First-principles data

Crystal & Space group & Method & Nearest-neighbour Ru–C distance [Å] & Nearest-neighbour Ru–Ge distance [Å] & Nearest-neighbour Y–C distance [Å] \\
\hline
Ru2YGeC & Cmcm & r2SCAN & 1.84 & 2.51 & 2.70 \\